Formula & Space group & measured & Method & Result \\
\hline
Na$_{2}$BaU$_{2}$O$_{7}$ & I4/mmm & - & r2SCAN+U & CBM effective mass 5.00 m_e \\
Mg$_{2}$ZnO$_{3}$ & Cmc2$_{1}$ & - & r2SCAN shifted to the HSE06 gap & RI (long-wavelength limit) 1.72; high-frequency dielectric constant 2.96; n at 589 nm 1.75; Δn (long-wavelength limit) 0.011; birefringence Δn at 589 nm 0.013; Abbe number V$_{d}$ 35 \\
LiCeCl$_{5}$ & C2/c & - & DFT-HSE06 & calculated bandgap energy 2.9 eV \\
Zr$_{2}$MoAg & P4/mmm & - & DFT-r2SCAN & bulk modulus K 125 GPa \\
Mg$_{2}$Pd$_{4}$In$_{3}$ & P$\bar{3}$m1 & - & DFT-r2SCAN & Pd–In nearest-neighbor distance 2.72 Å; Mg–Pd nearest-neighbor distance 2.73 Å \\
Fe$_{8}$Ge & I4/mmm & - & DFT-r2SCAN & Fe 3d partial density of states at the Fermi level per eV per Fe atom 0.64; Ge 4s partial density of states at the Fermi level per eV per Ge atom 0.059; Ge 4p partial density of states at the Fermi level per eV per Ge atom 0.28 \\
sodium orthotitanate (Na$_{4}$TiO$_{4}$) & P$\bar{1}$ & - & DFT-r2SCAN & electric field gradient V$_{zz}$ at Ti -2.80 ×10²¹ V/m²; electric field gradient asymmetry η at the titanium nucleus 0.22; magnitude of C$_{Q}$(Ti) 16.7 MHz; highest pure quadrupole resonance frequency of titanium 3.56 MHz \\
ordered CaMg$_{0.5}$Zn$_{1.5}$In$_{2}$ & P$\bar{4}$m2 & - & DFT-r2SCAN & absorption cross section per particle volume (C$_{abs}$/V) for a small sphere immersed in water, 400 to 700 nm 14 μm²/μm³; absorption cross section per particle volume (C$_{abs}$/V) for a small sphere immersed in water, 700 to 1350 nm 5.6 μm²/μm³ \\
Li$_{2}$Mg$_{2}$NiPtIn$_{2}$ & P$\bar{4}$m2 & - & DFT-r2SCAN & magnitude of C$_{Q}$(In) 23.2 MHz; highest pure quadrupole resonance frequency of indium 3.57 MHz \\
Ti$_{8}$V$_{2}$Ir & C2/m & - & DFT-r2SCAN & Ti–Ir nearest-neighbor distance 2.60 Å; Ti–V nearest-neighbor distance 2.63 Å \\
C5H6AgClN4O6 & P-1 & - & r2SCAN+rVV10 & electric field gradient V$_{zz}$ at Ag -20.7 ×10²¹ V/m²; electric field gradient asymmetry η at the silver nucleus 0.20; electric field gradient V$_{zz}$ at Cl 0.33 ×10²¹ V/m²; electric field gradient asymmetry η at the chlorine nucleus 0.51; magnitude of C$_{Q}$(Cl) 0.661 MHz; highest pure quadrupole resonance frequency of chlorine 0.345 MHz \\
barium tin hydroxide (BaSn(OH)$_{6}$) & P2$_{1}$/c & - & r2SCAN shifted to the HSE06 gap & RI (long-wavelength limit) 1.65; high-frequency dielectric constant 2.71; n at 589 nm 1.66; Δn (long-wavelength limit) 0.014; birefringence Δn at 589 nm 0.014; Abbe number V$_{d}$ 59 \\
YCo6Si6 & P6/mmm & - & DFT-r2SCAN & spectral position of the reflectivity minimum 560 nm; dip reflectance 32 % \\
Pt$_{6}$SnBi & P4/mmm & - & DFT-r2SCAN & Bader partial charge averaged over Pt sites -0.38 e; Bader partial charge averaged over Sn sites 1.27 e; Bader partial charge averaged over Bi sites 1.02 e \\
SrMgPtGa$_{2}$ & Imm2 & - & DFT-r2SCAN & R at λ = 450 nm 53 %; R at λ = 550 nm 66 %; R at λ = 633 nm 63 %; R at λ = 650 nm 63 % \\
LaYNiCu & Amm2 & - & DFT-r2SCAN & bulk modulus K 60 GPa \\
tantalum ditelluride (TaTe$_{2}$) & R3m & TaTe2 (phase not stated): density = 9.4 g/cm³ (monoclinic) & r2SCAN+rVV10 & ΔE$_{hull}$ 21 meV atom⁻¹; atomization energy per atom 4.86 eV atom⁻¹; density ρ 8.75 g/cm3; energy of formation including the spin-orbit interaction -0.400 eV atom⁻¹ \\
HfMn$_{2}$B$_{2}$ & I4/mmm & - & DFT-r2SCAN & absorption cross section per particle volume (C$_{abs}$/V) for a small sphere immersed in water, 400 to 700 nm 9.7 μm²/μm³; absorption cross section per particle volume (C$_{abs}$/V) for a small sphere immersed in water, 700 to 1350 nm 3.7 μm²/μm³ \\
L-SbOF & Pnma & - & r2SCAN+rVV10 & bulk modulus K 34 GPa \\
Na$_{3}$EuTi$_{2}$Nb$_{2}$O$_{12}$ & P1 & - & DFT-r2SCAN & volume per atom 12 Å^3/atom \\
Rb$_{2}$AuBrF$_{8}$ & Immm & - & r2SCAN shifted to the HSE06 gap & RI (long-wavelength limit) 1.63; high-frequency dielectric constant 2.66; n at 589 nm 1.65; Δn (long-wavelength limit) 0.281; birefringence Δn at 589 nm 0.303; Abbe number V$_{d}$ 40 \\
Rh$_{2}$CuSi & Fm$\bar{3}$m & - & DFT-r2SCAN & Bader partial charge averaged over Rh sites -0.53 e; Bader partial charge averaged over Cu sites 0.28 e; Bader partial charge averaged over Si sites 0.79 e \\
Zr$_{3}$GaC$_{2}$ & P6$_{3}$/mmc & - & DFT-r2SCAN & elastic constant C$_{11}$ 333 GPa; elastic constant C$_{12}$ 81.3 GPa; elastic constant C$_{13}$ 77.4 GPa; elastic constant C$_{33}$ 265 GPa; elastic constant C$_{44}$ 103 GPa \\
Ni$_{5}$Cu$_{2}$Ga$_{2}$ & C2/m & - & DFT-r2SCAN & Ni 3d electron count per atom (filled states) 8.9; occupied Ni 3d band centre relative to E$_{F}$ -1.77 eV; Cu 3d electron count per atom (filled states) 9.7; occupied Cu 3d band centre relative to E$_{F}$ -3.27 eV; Ga 4s electron count per atom (filled states) 1.3; occupied Ga 4s band centre relative to E$_{F}$ -7.56 eV \\